{"compound": "ordered Ta0.5Nb0.5VO5", "space_group": "Amm2, No. 38", "system": "+3% biaxial strain in the (001) plane, other dimensions held", "method": "GGA-PBE", "remark": "doubtful", "average electron effective mass [m₀]": 1.31}
{"compound": "chalcopyrite BeSiN2", "space_group": "I-42d, No. 122", "system": "+0.8% uniaxial strain along [001]", "method": "GGA-PBEsol", "remark": "doubtful", "average electron effective mass [m₀]": 0.38}
{"compound": "K2SnAs2", "space_group": "Ibam, No. 72", "method": "PBEsol+D3(BJ)", "average electron effective mass [m₀]": 0.16}
{"compound": "ZnGeN2", "space_group": "R-3m, No. 166", "system": "+1.5% biaxial strain in the (10-10) plane, other dimensions held", "method": "GGA-PBEsol", "average electron effective mass [m₀]": 0.40}
{"compound": "Y3BiO4Se2", "space_group": "Amm2", "method": "LDA", "average electron effective mass [m₀]": 0.96}
{"compound": "TiSn2S6", "space_group": "P-3m1", "system": "+2.4% biaxial strain in the (0001) plane, other dimensions held", "method": "LDA", "remark": "doubtful", "average electron effective mass [m₀]": 0.39}
{"compound": "PbHgSe2", "system": "freestanding sheet, -0.75% biaxial strain in its plane", "method": "r²SCAN", "average electron effective mass [m₀]": 0.08}
{"compound": "ZrTi2O6", "space_group": "C2", "system": "-0.75% biaxial strain in the (100) plane", "method": "GGA-PBEsol", "average electron effective mass [m₀]": 1.29}